Task: estimate the PET-OMat-S (machine-learned potential) result for V5Pd7 in C2/m.
Answer: compression modulus 173 GPa

Task: estimate the mBEEF result for Y2ZrN3 in P-3m1.
Answer: E_form -1.92 eV atom⁻¹

Q: What does GGA-PBEsol give for La6CuAuAl6Si4 in P-62m?
A: The mean atomic volume is 21.6 Å3/atom.

Q: What does HSE give for Ba2Ir2Al7In in P2/m?
A: The theoretical energy band gap is 0.00 eV.